## MgZn2Al2 intermetallic in I4/mmm, (100) facet, 7.7 Å thick film
TM results
remark: doubtful: it includes the strain energy of another functional's geometry
surface energy: 1.26 J/m2

## cadmium mercury sulfide (Cd2HgS3) in Cmc2_1, (010) facet, 10.8 Å thick film
TM results
remark: doubtful: it includes the strain energy of another functional's geometry
surface energy: 0.34 J/m2

## Y3AuZn2 in P4/mmm, (110) surface, 10.0 Å film
PET-OMat-S (machine-learned potential) results
surface energy: 0.90 J/m2

## ruthenium palladium phosphide (RuPdP) in F-43m, (110) facet, 7.8 Å thick film
MACE-MPA-0 (machine-learned potential) results
surface energy: 1.33 J/m2

## Mn3Fe2Co2 intermetallic in R3m, (11-20) facet, 6.0 Å thick film
MACE-MPA-0 (machine-learned potential) results
surface energy: 2.60 J/m2

## lanthanum ruthenium telluride (La5RuTe4) in I4/m, (001) facet, 9.6 Å thick film
r2SCAN+SOC results
remark: doubtful: it includes the strain energy of another functional's geometry
surface energy: 0.46 J/m2

## ScZn2 in P63/mmc, (10-10) surface, 9.0 Å film
PBEsol results
surface energy: 1.42 J/m2

## Ca2In2Bi3 intermetallic in C2/m, (001) facet, 10.5 Å thick film
r2SCAN+D3(BJ)+SOC results
remark: doubtful: it includes the strain energy of another functional's geometry
surface energy: 0.50 J/m2

## strontium scandium oxide (Sr2Sc2O5) in C2/m, (110) facet, 7.7 Å thick film
LDA results
remark: doubtful: it includes the strain energy of another functional's geometry
surface energy: 1.17 J/m2

## LaPtAs in P-6m2, (11-20) surface, 6.5 Å film
PBEsol results
surface energy: 1.29 J/m2

## Pt3Cu4 intermetallic in I4/mmm, (001) facet, 12.1 Å thick film
HSEsol results
remark: doubtful: it includes the strain energy of another functional's geometry
surface energy: 2.16 J/m2

## calcium zinc aluminum germanide (Ca3ZnAl3Ge2) in P-62m, (10-10) facet, 12.1 Å thick film
PBEsol results
surface energy: 0.99 J/m2

## Ge9C in Cm, (010) facet, 7.7 Å thick film
HSE06 results
remark: doubtful: it includes the strain energy of another functional's geometry
surface energy: 0.98 J/m2

## Pt7Ag4 intermetallic in C2/m, (100) facet, 8.9 Å thick film
HSE06 results
remark: doubtful: it includes the strain energy of another functional's geometry
surface energy: 1.30 J/m2

## titanium niobium nitride (Ti2Nb3N5) in I4/mmm, (110) facet, 4.3 Å thick film
HSEsol results
remark: doubtful: it includes the strain energy of another functional's geometry
surface energy: 1.52 J/m2

## plutonium osmium silicide (PuOs2Si2) in I4/mmm, (100) facet, 8.2 Å thick film
MACE-MPA-0 (machine-learned potential) results
surface energy: 2.14 J/m2

## Ga4AlN2P3 in R3m, (11-20) facet, 5.4 Å thick film
r2SCAN+SOC results
remark: doubtful: it includes the strain energy of another functional's geometry
surface energy: 0.78 J/m2

## Fe5Ir intermetallic in Cmmm, (100) facet, 4.0 Å thick film
LDA results
remark: doubtful: it includes the strain energy of another functional's geometry
surface energy: 3.36 J/m2

## V2Pt3Zn in P4/mmm, (110) surface, 3.8 Å film
PBEsol results
surface energy: 2.47 J/m2

## PdCuZnAl in P4mm, (110) surface, 12.9 Å film
MACE-MPA-0 (machine-learned potential) results
surface energy: 1.06 J/m2

## Ru5Ir4 in I4/mmm, (100) surface, 16.1 Å film
r2SCAN+SOC results
remark: doubtful: it includes the strain energy of another functional's geometry
surface energy: 3.22 J/m2

## TaCoCuAl intermetallic in F-43m, (110) facet, 10.5 Å thick film
MACE-MPA-0 (machine-learned potential) results
surface energy: 1.94 J/m2

## hafnium iridium silicide (Hf2IrSi2) in P4/mbm, (100) facet, 6.2 Å thick film
r2SCAN+SOC results
remark: doubtful: it includes the strain energy of another functional's geometry
surface energy: 2.21 J/m2

## RhNi4 in I4/mmm, (101) surface, 10.0 Å film
PBEsol results
surface energy: 2.58 J/m2

## LaNi4Zn2 intermetallic in I4/mmm, (100) facet, 9.3 Å thick film
WC results
remark: doubtful: it includes the strain energy of another functional's geometry
surface energy: 2.17 J/m2

## α-Rb2Te, (001) facet, 10.9 Å thick film
HSE12s+SOC results
remark: doubtful: it includes the strain energy of another functional's geometry
surface energy: 0.18 J/m2

## MgYPt2 in P4/mmm, (110) surface, 7.3 Å film
HSE12+SOC results
remark: doubtful: it includes the strain energy of another functional's geometry
surface energy: 1.12 J/m2

## NiCuAl in I4mm, (110) surface, 10.3 Å film
r²SCAN results
surface energy: 1.64 J/m2

## SrIn5 intermetallic in Cmmm, (100) facet, 4.7 Å thick film
WC results
remark: doubtful: it includes the strain energy of another functional's geometry
surface energy: 0.66 J/m2

## Pd2Au4In3 intermetallic in C2/c, (001) facet, 5.1 Å thick film
r²SCAN results
surface energy: 0.71 J/m2

## MnFe2PdNi2 intermetallic in P4mm, (110) facet, 5.5 Å thick film
r²SCAN results
remark: doubtful: it includes the strain energy of another functional's geometry
surface energy: 1.95 J/m2

## magnesium beryllium tin arsenide (MgBeSn2As4) in I-4, (100) facet, 14.4 Å thick film
r2SCAN+D3(BJ) results
surface energy: 0.98 J/m2